Q: What does hybrid DFT (HSE06) give for Pt2NiPdAu2Ga2 (space group #99)?
A: The volume is 14.8 Å³/atom.

Task: estimate the DFT-PBEsol result for the Mn_Bi defect in La2BiSbTe2 (space group #115) (1 in 4) (remark: doubtful).
Answer: substitution energy 2.22 eV